r2SCAN meta-GGA predicts that a cadmium-on-gallium substitution next to a calcium-on-gallium substitution in wurtzite gallium(III) nitride in P6<sub>3</sub>mc (total magnetic moment 1 μB for q = -1 and 0 μB for q = -2, metastable configuration at q = -2) (remark: the pair isn't bound at some charges; such energies were too low in their lab check) has a vertical PL energy, conduction band electron captured by the defect at q = -1 of 1.01 eV, an E<sub>opt</sub> (vertical), electron photoionization to the conduction band from charge -2 of 1.77 eV, an E<sub>em</sub> for hole capture at q = -2 (vertical, if radiative) of 0.59 eV and a Franck-Condon photoionization energy for hole release from charge -1 of 1.35 eV. r2SCAN meta-GGA predicts that Pt on C's site in C in Fd-3m (net spin 1 μB at charge +1 and 0 μB at charge 0) (remark: the spin is unsure; a lower electronic state was found; such energies were too low in their lab check) has a vertical PL energy, conduction band electron captured by the defect at q = +1 of 1.97 eV, an E<sub>opt</sub> (vertical), electron photoionization to the conduction band from charge 0 of 2.59 eV, an E<sub>em</sub> for hole capture at q = 0 (vertical, if radiative) of 1.77 eV and a Franck-Condon photoionization energy for hole release from charge +1 of 2.39 eV. HISS predicts that an interstitial hydrogen atom next to a gallium monovacancy in β-gallia in C2/m (Ga site surrounded by 4 O atoms averaging 1.84 Å away, m<sub>tot</sub>(q = 0) = 2 μB, m<sub>tot</sub>(q = -1) = 1 μB, q = 0 not in its ground-state configuration) (remark: one charge is never the lowest (negative U); the spin is unsure; the host also self-traps holes; such values missed their lab check) has an E<sub>em</sub> for hole capture at q = -1 (vertical, if radiative) of 0.23 eV and a Franck-Condon photoionization energy for hole release from charge 0 of 3.20 eV. HSE06 hybrid DFT predicts that Fe on Si's site in 3C-SiC in F-43m (net spin 2 μB at charge +2 and 1 μB at charge +1) (remark: the spin is unsure; such energies were too low in their lab check) has a vertical PL energy, conduction band electron captured by the defect at q = +2 of 1.91 eV and a Franck-Condon photoionization energy for hole release from charge +2 of 0.32 eV.